[a mean-field microkinetic model on optB88-vdW//rev-vdW-DF2 (worse than guessing on published processes)] thermal-mode ALD Ru on Ru(0001) (precursor: RuH₂(PF₃)₄, co-reactant: NH₃), doses: 10 Pa for 2 s then 100 Pa for 10 s, with 5 s purges (remark: this model missed its lab check; unlimited, CVD-like growth from an endless supply of gas; not yet steady): net Ru growth per cycle (100 °C) = 0.38 atoms/nm²